Calculated properties

surface reaction Al(CH3)3Cl(ads) + NiCl(ads) → Al(CH3)2Cl(ads) + Ni(CH3)Cl(ads) on Al-terminated Ni2Al3(10-11)
functional: rev-vdW-DF2
remark: this method puts whole depositions too far uphill
reaction energy (each species adsorbed separately): -0.47 eV

rutile germanium dioxide in P4_2/mnm, aluminum–gallium complex (AlGe–GaGe), charge 0, spin 1, about Cs symmetry, nucleus: O with 2 Ge at 1.86 to 1.88 Å and 1 Al at 1.87 Å, 2.62 Å from the atom with the most spin, mean of 2 alike
functional: DFT-HSE06
net p spin on the atom (in its PAW sphere): 0.025 electrons

a-Al2O3 with surface OH (rearranged structure) after OH → Br exchange at 1.8 sites/nm², cell area 1.11 nm²
functional: HSE06//r2SCAN+rVV10
remark: a rebuilt layer, which a real surface needn't reach; one patch of a glass that a learned potential made
shift of the vacuum level from the unmodified surface (against the potential deep in the slab): 1.46 eV

splitting of AlH(CH3)* into AlH* + CH3* on the mixed aluminum/ruthenium-terminated RuAl(110) surface
functional: rev-vdW-DF2
Al-C distance in the transition state (breaking bond): 2.28 Å
magnitude of the transition state's imaginary frequency (rigid slab): 225 cm-1
net Bader charge on the adsorbate in the transition state: 0.23 e
zero-point correction to the forward barrier: -0.07 eV

scission of surface-bound Mo(C6H6)2 into surface-bound Mo(C6H6) and C6H6 on Mo(111)
functional: rev-vdW-DF2
remark: this method puts whole depositions too far uphill
reaction energy (each species adsorbed separately): -4.20 eV

the reaction SiH3OC(CH3)(CHC(CH3)(O))* → acac* + SiH3* on Ru(10-11), acac: acetylacetonate
functional: optB88-vdW//rev-vdW-DF2
remark: the same calculation in rev-vdW-DF2 missed its lab check; a lower, chelated state may have been missed; the path may rise further; it probably has a faster way to split; only an estimate, as no saddle converged; the top lies below the separated reactants or products
activation barrier from the adsorbed reactant: -0.01 eV

slab model of the antipolar orthorhombic Pbca HfO2 (001) surface (free-standing, 6 cation layers), Miller indices based on a 10.0 × 5.2 × 5.0 Å unit cell, unpassivated, 2 Y_Hf + 1 V_O per 52 Å² cell, Y in the first subsurface cation layer
functional: LDA on r2SCAN+rVV10 geometries
remark: not checked against measurements; includes a lasting rearrangement of the host; includes a move of the O vacancy to the surface
solution energy (taking up bixbyite Y2O3 and giving off monoclinic HfO2): -0.058 eV per Y
change on doping in the vacuum-level step (face near the dopants minus far face): -0.47 eV

bare amorphous HfO2, etch step SF4(g) → 2 F (each on 1 Hf) + SF2 (on 1 O), with the surface's O-Hf formed, and Hf-O and Hf-O parted (SF4 breaking its S-F bond), 1.19 nm² cell
functional: HSE06-D3(BJ)//r2SCAN+rVV10
remark: not checked against measurements; one patch of a glass that a learned potential made
reaction energy (from the separated reactants to the product): -3.54 eV

clean GaN(10-10), ordered monolayer of the amine C18H39N (R-NH2 → RNH2*, R = octadecyl)
functional: BEEF-vdW on rev-vdW-DF2 geometries
remark: not checked against measurements; a small difference, which magnifies errors; at one density or more, protons moved, so the layer isn't quite the equation's product
reaction energy per added molecule (on going from 2.43 to 3.04 per nm², negative if favourable): -3.1 eV
reaction energy per added molecule (on going from 3.04 to 4.06 per nm², negative if favourable): -2.0 eV

bixbyite In2O3 in Ia-3, interstitial C, charge +4, no free-carrier scattering
functional: HSE06 (partly with r2SCAN force constants) + T-matrix and Boltzmann transport
remark: the same calculation in r2SCAN missed its lab check on dopants that give free carriers; the defect's scattering is probably a little low; rough, as it's largely extrapolated to long waves
lattice thermal conductivity at 300 K (1e21 defects/cm³): 4.06 W/(m K)

the reaction WH2(cyclo[CCHCHCHCH])(Cp)* → WH2(Cp)* + cyclo[CCHCHCHCH]* on W(110)
functional: harmonic transition-state theory on RPBE//rev-vdW-DF2
remark: an adsorbate's ring lies on the surface, and has nearly left its metal
log10 of the forward rate constant in s⁻¹ (200 °C): 3.5
log10 of the forward rate constant in s⁻¹ (300 °C): 5.3
log10 of the forward rate constant in s⁻¹ (400 °C): 6.5

a single Pd adatom on bare InAs(110)
functional: r2SCAN+rVV10
remark: this method missed its lab check on barriers; the adatom is metastable, as it's lower once it enters or rearranges the surface; it may sink or react before it hops; it lies within the top layers, so is no ordinary adatom
hopping diffusion barrier in the easiest direction: 0.197 eV
hopping diffusion barrier in the second easiest direction: 1.097 eV